Task: estimate the LAK on r2SCAN geometries result for a Ga atom (bonded to 5 O at 1.89 to 2.10 Å) in InGaZnO4 (amorphous, low density, 5.53 g/cm³) (non-defective cell, melt-quench realization 1) (remark: such values missed their lab check; a learned potential made the glass).
Answer: C_Q(⁷¹Ga) 12.3 MHz

Task: estimate the GGA-PBEsol result for Ir2 cluster adsorbed on clean InP(110) (most stable structure found, including reactions with the surface) (remark: the same calculation in r2SCAN+rVV10 missed its lab check; an atom lies within the surface; it reacts with the surface, and a lower structure may well be missing).
Answer: island binding energy per atom with respect to well-separated adatoms (> 0 if bound) 1.46 eV, energy per atom relative to the bulk metal 0.66 eV and Eb/n relative to isolated gas-phase atoms (positive = bound) 7.72 eV

Task: estimate the r2SCAN + transition-state theory result for an O vacancy in amorphous In-Ga oxide (In:Ga = 3:1) (180-atom sample no. 8) (remark: a learned potential made the glass; not checked against measurements; corrected for the glass's own relaxation).
Answer: Ea(D) of the defect (q = +2, 100–400 °C) 1.35 eV and log₁₀(D₀ / cm² s⁻¹) for charge state +2, 100–400 °C -0.3

Q: What does transition-state theory on r2SCAN+rVV10 give for (2,4-dimethylpentadienyl)(ethylcyclopentadienyl)ruthenium adsorbed on a full inhibitor layer of acetic acid (bound by AcOH + NH2* → C2H3O2* + NH3; 4.3 per nm²), less one molecule per cell, on amorphous Si3N4 with 4.3 NH2 and 4.3 NH per nm² (1.16 nm² cell, gas at 10 Pa) (remark: not checked against measurements; one patch of a glass that a learned potential made; the slab has a lower form; with estimated vibrations)?
A: The log10(equilibrium coverage) of the molecularly adsorbed species at 250 °C, as a fraction of sites and with reactions neglected is -6.1.